Computed values

We ran HSE on N_O in the vicinity of the SiO2/Si3N4 heterointerface (0.3 Å deep in the a-Si3N4 layer measured from interface 2, bonded to 2 Si) (remark: one site in one model; the glass itself may hold the carrier; this method missed its lab check; includes rebonding) and found that its unrelaxed trap level (+1 → 0, initial-state geometry) above the valence band top of amorphous Si3N4 is 4.31 eV, its E(q = 0, geometry of q = +1) − E(q = 0, relaxed geometry) is 3.82 eV and its total mass-weighted displacement, +1/0 is 5.2 amu^½ Å.